At the r²SCAN+rVV10 level, one H2O molecule on free-standing graphene with a six-atom hole (one ring) (dissociated and chemisorbed) (remark: one such state, which may not be the lowest) shows a largest displacement of an atom of the sheet of 0.27 Å, a net spin moment of 0.00 μB, a size of the largest atomic moment that opposes the main one (in its PAW sphere) of 0.56 μB and a size of the largest atomic moment (in its PAW sphere) of 0.56 μB.